DFT results

PBEsol run on Cu3NbSe4 [P-43m], on the lattice of Cu3NbS4 finished: static permittivity = 9.3
LDA run on ScCu2GaO4 [P-3m1] finished: static permittivity = 11.5